Simulation summary

α-Al2O3 (0001) (hydroxylated, bridging OH: 15.3 nm⁻²), surface O atom (bonded to H and 2 Al, and to In of the adsorbate; donating 2 H bonds to O; 0.1 Å above the adsorbate-free surface's top heavy atom) beside intact adsorbed InMe3, adsorbate coverage of 0.73 per nm² / PBEsol ΔSCF on r²SCAN+rVV10 geometries (remark: its lab check passed, but had no case like this) / O 1s binding energy (referenced to the vacuum level of the adsorbate-free surface, calibrated to one measured line): 535.86 eV / XPS chemical shift of O 1s from the substrate component: 1.52 eV
dried amorphous SiO2, with strained, exposed Si and 1.4 free OH per nm², surface O atom (bonded to H and Si, and to B of the adsorbate; 0.3 Å below the adsorbate-free surface's top heavy atom) beside intact adsorbed BCl3, coverage 0.69 per nm² / PBEsol ΔSCF on r²SCAN+rVV10 geometries (remark: its lab check passed, but had no case like this; one small patch, and a learned potential made the glass; the surface is metastable, as it has a lower form; at best metastable, as a reacted form is lower) / O 1s binding energy (referenced to the vacuum level of the adsorbate-free surface, calibrated to one measured line): 540.35 eV / XPS chemical shift of O 1s from the substrate component: 2.18 eV